Calculated properties

surface-hydroxylated (0001) α-Al2O3 (areal density of bridging OH = 15.3 nm⁻²), surface O atom (bonded to 2 Al, and to Mo of the adsorbate; level with the adsorbate-free surface's top heavy atom) beside the adsorbed product of the step O-H* + MoOCl4 → O-MoOCl3* + HCl, adsorption density 0.73 nm⁻² by r²SCAN+rVV10 (remark: the product may have lower forms) -> shortest O–Al bond 1.88 angstrom, largest bond length d(O–Al) 1.96 angstrom, d(O–Mo_ads) 1.88 angstrom